TaNiB (space group Cmcm) by r²SCAN => elastic constant C11 420 GPa, elastic constant C12 170 GPa, elastic constant C13 217 GPa, elastic constant C22 518 GPa, elastic constant C23 135 GPa, elastic constant C33 479 GPa